Computed values

Within vdW-DF3-opt1, Al substituting for Bi (site 2 of 2) in Bi3Se4 [R-3m] (1 in 12) (remark: doubtful: it includes the strain energy of another functional's geometry) is found to have a substitution energy of -0.44 eV.
A Pb atom occupying an Ag lattice site in Ti₃Ag₂ [I4/mmm] (1 in every 18 substituted) was studied in DFT-LDA, where its DOS near EF (about ±0.4 eV) equals 1.117 states/eV per atom.
Within PET-MAD-S 1.6 (machine-learned potential), Cd substituting for Pd (12-fold site) in HfPd5Al [P4/mmm] (1 in 20) is found to have a substitution energy of 0.97 eV.
Within SevenNet-0 (machine-learned potential), Ba₄In₂O [I4₁/amd] (remark: doubtful: it relaxed to a cell whose proportions differ from the given one's by over 8%) is found to have a G_Hill of 11.84 GPa, a Hill-averaged Young's modulus of 31.72 GPa, a C11 of 52.85 GPa, a C12 of 28.78 GPa, a C13 of 23.77 GPa and a C33 of 42.54 GPa.
Sc₆Ru₅Sn [C2/m] was studied in HISS, where its DOS near EF (about ±0.4 eV) equals 0.281 states/eV per atom.
Within r²SCAN+SOC, a neutral Nb-on-Ta antisite in Ti₂TaNbC₄ [Pmmm] (32 atoms per supercell, pure elements as reference) (remark: doubtful: it includes the strain energy of another functional's geometry) is found to have an E_form of 0.24 eV.
Within r²SCAN, a neutral vacancy on the O sublattice in Ra₂VNbO₆ [Fm-3m] (supercell size: 30 atoms) (remark: not the ground state) is found to have a DOS near EF (about ±0.4 eV) of 0.165 states/eV per atom, a spin polarisation near the Fermi level of 97.60 %, a cell spin magnetic moment of 8 μ_B and a maximum local spin moment of 1.863 μ_B.
Within vdW-DF-cx+SOC, the (10-11) surface plane of Mn₃Sb₂ [R-3m] (4.5 Å thin film) (remark: doubtful) is found to have a net magnetic moment μ of 0.17 μB/atom.
The (11-20) surface plane of K₃LaBr₆ [R-3] (16.5 Å thin film) was studied in HSE, where its CBM depth below vacuum equals 2.13 eV.
The (010) surface plane of Sr₂SnO₂S₂ [C2/m] (5.7 Å thin film) was studied in HSE, where its CBM depth below vacuum equals 1.90 eV.
Within HSE, a neutral O vacancy (site 3 of 4) in CdTiO3 [Pmc21] (40-atom cell, from the pure elements) (remark: doubtful: it includes the strain energy of another functional's geometry) is found to have an E_form of 4.59 eV.
A neutral Si-on-Zn antisite (4-fold site) in MgZn3Si2O8 [Imm2] (28-atom cell, from the pure elements) was studied in GGA-PBEsol, where its E_form equals 2.23 eV.
Within r²SCAN+D3(BJ)-ATM, the (110) surface plane of Cd₃HgO₄ [Pmn2₁] (9.6 Å thin film) is found to have a CBM depth below vacuum of 5.37 eV.
A neutral Ge-on-Pd antisite (site 1 of 3) in Ca₂ScPd₄Ge₃ [P-4m2] (supercell size: 30 atoms) was studied in r²SCAN, where its DOS near EF (about ±0.4 eV) equals 0.508 states/eV per atom.
Within r²SCAN, the (11-20) surface plane of NbAu₂Ag [R3m] (4.4 Å thin film) is found to have a mean nearest-neighbor separation of 2.748 Å, a slab thickness between the outermost nuclei of 2.903 Å and a minimum interatomic distance of 2.503 Å.
Within r²SCAN, the (100) surface of CaIrCoSi2 [I-4m2] (7.9 Å film) is found to have a specific surface energy of 1.94 J/m2.